{"compound": "CH₃N(ads) on Mo(111)", "method": "rev-vdW-DF2", "shortest bond from adsorbate N to surface Mo [Å]": 2.09, "longest C-H bond length within the adsorbate [Å]": 1.12, "C-N bond length within the adsorbate [Å]": 1.47}
{"compound": "HfCp(NMe2)3 adsorbed on bare β-Mo2N(001)", "system": "coverage 0.69 per nm², intact", "method": "rev-vdW-DF2", "remark": "the surface is metastable, as it has a lower form", "shortest bond from adsorbate N to surface Mo [Å]": 2.26}